Calculated properties

Within PET-MAD-S 1.6 (machine-learned potential), ordered HgSn₀.₅Ge₀.₅As₂ [No. 82] is found to have a shear modulus (VRH average) of 25.70 GPa, a modulus of elasticity (Hill average) of 67.38 GPa, a single-crystal elastic constant C11 of 82.30 GPa, a single-crystal elastic constant C12 of 48.91 GPa, a single-crystal elastic constant C13 of 48.52 GPa and a single-crystal elastic constant C33 of 77.86 GPa. InGaNSb [Pmn21] was studied in PET-OMat-S (machine-learned potential), where its shear modulus (VRH average) equals 30.61 GPa, its modulus of elasticity (Hill average) equals 79.69 GPa, its ν (Hill average) equals 0.302, its longitudinal sound velocity v_l (polycrystalline) equals 4.215 km s⁻¹, its polycrystalline shear wave velocity equals 2.246 km s⁻¹ and its Θ_D (elastic) equals 267.0 K. Au₂MgO₂Se₂Sr₂ [No. 139] was studied in MACE-MPA-0+D3(BJ) (machine-learned potential), where its shear modulus (VRH average) equals 34.86 GPa, its modulus of elasticity (Hill average) equals 91.93 GPa, its single-crystal elastic constant C11 equals 147.4 GPa, its single-crystal elastic constant C12 equals 73.27 GPa, its single-crystal elastic constant C13 equals 53.16 GPa and its single-crystal elastic constant C33 equals 116.9 GPa. As₂In₅N₂Sb [No. 160] was studied in GGA-PBEsol, where its shear modulus (VRH average) equals 25.09 GPa, its modulus of elasticity (Hill average) equals 66.58 GPa, its single-crystal elastic constant C11 equals 99.14 GPa, its single-crystal elastic constant C12 equals 42.53 GPa, its single-crystal elastic constant C13 equals 41.23 GPa and its single-crystal elastic constant C33 equals 133.1 GPa. KClF6 [R-3] was studied in SevenNet-l3i5 (machine-learned potential) (remark: doubtful), where its shear modulus (VRH average) equals 9.94 GPa, its modulus of elasticity (Hill average) equals 25.86 GPa, its single-crystal elastic constant C11 equals 30.86 GPa, its single-crystal elastic constant C12 equals 15.64 GPa, its single-crystal elastic constant C13 equals 14.00 GPa and its single-crystal elastic constant C33 equals 49.47 GPa. SrCaMgAsP [Cmc21] was studied in PET-OMAD-S (machine-learned potential), where its shear modulus (VRH average) equals 31.32 GPa, its modulus of elasticity (Hill average) equals 76.02 GPa, its ν (Hill average) equals 0.214, its longitudinal sound velocity v_l (polycrystalline) equals 4.996 km s⁻¹, its polycrystalline shear wave velocity equals 3.015 km s⁻¹ and its Θ_D (elastic) equals 340.0 K. Within PET-OMat-S (machine-learned potential), Cd₇Sn₃ [No. 12] is found to have a shear modulus (VRH average) of 5.78 GPa, a modulus of elasticity (Hill average) of 16.61 GPa, a ν (Hill average) of 0.436, a longitudinal sound velocity v_l (polycrystalline) of 2.582 km s⁻¹, a polycrystalline shear wave velocity of 0.868 km s⁻¹ and a Θ_D (elastic) of 100.9 K. Within PET-OMat-S (machine-learned potential), InLuSe₂ [No. 166] is found to have a shear modulus (VRH average) of 22.21 GPa, a modulus of elasticity (Hill average) of 55.99 GPa, a single-crystal elastic constant C11 of 70.15 GPa, a single-crystal elastic constant C12 of 19.50 GPa, a single-crystal elastic constant C13 of 25.29 GPa and a single-crystal elastic constant C33 of 70.66 GPa.